{"formula": "In2AgSn", "sg": "P4/mmm", "xc": "PBE", "mean atomic volume [A^3/atom]": 24.0}
{"formula": "GdTbP2O8", "sg": "I-4m2", "xc": "PBE+U", "mean atomic volume [A^3/atom]": 12.6}